At the r2SCAN meta-GGA level, monoclinic La$_{4}$Pd$_{3}$PtSi$_{4}$ in C2, monoclinic shows a mean Pd–neighbor distance (3 nearest neighbors) of 2.467 angstrom and a mean Pt–neighbor distance (3 nearest neighbors) of 2.429 angstrom.